Simulation summary

Within DFT-PBEsol, YScIn2N4 (Pm) (+3% biaxial strain in the (001) plane, other dimensions held) is found to have a harmonic average of the effective mass of holes over crystal directions of 0.670 m_0, an E_strained − E_unstrained of 29.28 meV atom⁻¹ and a mean in-plane normal stress in the tension-positive convention of 11.78 GPa.
Within DFT (LDA), orthorhombic MgGeO2 (Pnma) is found to have a harmonic average of the effective mass of holes over crystal directions of 0.942 m_0.
cubic ZrOS (P2_13) (+0.75% biaxial strain in the (001) plane) was studied in DFT-PBEsol, where its harmonic average of the effective mass of holes over crystal directions equals 0.635 m_0, its E_strained − E_unstrained equals 0.997 meV atom⁻¹ and its mean in-plane normal stress in the tension-positive convention equals 1.539 GPa.
hexagonal GeSiO4 (P-6m2) (at 8 GPa) was studied in LAK (remark: doubtful), where its harmonic average of the effective mass of holes over crystal directions equals 2.455 m_0.
tetragonal SrTiO3 (P4mm) (-0.8% biaxial strain in the (001) plane) was studied in DFT-PBE (remark: doubtful), where its harmonic average of the effective mass of holes over crystal directions equals 1.182 m_0.
hexagonal MoSSe (P6_3mc) (-0.8% uniaxial strain along [1-100]) was studied in DFT (LDA), where its harmonic average of the effective mass of holes over crystal directions equals 0.823 m_0, its E_strained − E_unstrained equals 0.846 meV atom⁻¹ and its uniaxial stress σ (positive in tension) equals -1.686 GPa.
monoclinic GaAl2BN4 (Pm) was studied in DFT-PBE, where its harmonic average of the effective mass of holes over crystal directions equals 0.692 m_0.
Within optB88-vdW, hexagonal MgFBr (P6_3/mmc) (+2.4% uniaxial strain along [1-100]) is found to have a harmonic average of the effective mass of holes over crystal directions of 1.706 m_0, an E_strained − E_unstrained of -2.147 meV atom⁻¹ and a uniaxial stress σ (positive in tension) of -0.011 GPa.
In the lab, TlBr (cubic, Pm-3m) shows a hole mass of 0.7 m_e (polaron). rock-salt TlBr was studied in DFT-r2SCAN, where its harmonic average of the effective mass of holes over crystal directions equals 0.431 m_0.
When TiO2 (anatase, I41/amd) is measured, the hole mass is 0.8 m_e. Within vdW-DF-cx, columbite TiO2 is found to have a harmonic average of the effective mass of holes over crystal directions of 1.441 m_0.
Within DFT-PBE, tetragonal BaCuOF (P4/nmm) (remark: doubtful) is found to have a harmonic average of the effective mass of holes over crystal directions of 3.952 m_0.
Within r2SCAN+D4, rhombohedral GaAl4P4As (R3m) (at 8 GPa) is found to have a harmonic average of the effective mass of holes over crystal directions of 0.360 m_0.